Compound	Symmetry	Case	Functional	Potential at which OH adsorbs in r2SCAN [V]	Electrosorption valency of OH in r2SCAN
MnAu3Sn4	P-3m1	pH: 0	r²SCAN	-0.66	-1.4